Simulation summary

| Formula | Symmetry | Case | Theory | Density of states within about 0.4 eV of the Fermi level [states/eV per atom] |
|---|---|---|---|---|
| Pt3Pd2Zn4 | P-3m1, trigonal | neutral point defect V_{Pd}, 36-atom host supercell | HSE03 | 0.248 |
| ordered ZrSe0.75Te1.25 | Pm, monoclinic | - | r2SCAN+D3(BJ) | 0.215 |
| Ag2GaAl4 | R-3m | Pb substituting for Ag, 1 in 8 | PBEsol | 0.324 |
| KNa2 | P63/mmc, hexagonal | - | HSE06 | 0.516 |
| Ta2NbSi3C6 | P3m1, trigonal | - | LDA | 0.230 |
| trichromium silicide (Cr3Si) | Pm-3n, cubic | point defect Nb_{Si}, 1 of 8 replaced | HISS | 0.458 |
| LaCoAl | P21/c, monoclinic | - | r2SCAN | 0.638 |
| rock salt hafnium(IV) carbide | Fm-3m, cubic | point defect Ni_{Hf}, 1 of 16 replaced | MS-PBEl | 0.172 |